crystal	case	theory	remark	transition-state energy relative to the separated reactants [eV]	change in transition-state energy due to the inhibitor (inhibited − uninhibited, most favorable site on each) [eV]
methylated amorphous SiO2 (a model of SiOCH), with 2.8 Si-CH3 and 1.4 OH per nm²	reaction O-H* + Ru(acac)2(CO)2 → O-Ru(acac)(CO)2* + Hacac (Ru(acac)2(CO)2 = bis(acetylacetonato)dicarbonylruthenium) at a full inhibitor layer of (dimethylamino)trimethylsilane (bound by SiMe3(NMe2) + H* → SiC3H9* + C2H7N; 0.7 per nm²), 1.45 nm² cell	ωB97M-V//r2SCAN+rVV10	not checked against measurements; from a constrained structure, not a true saddle; one patch of a glass that a learned potential made; the slab may have a lower form; the top may be a constrained point on the way into the layer	1.06	0.86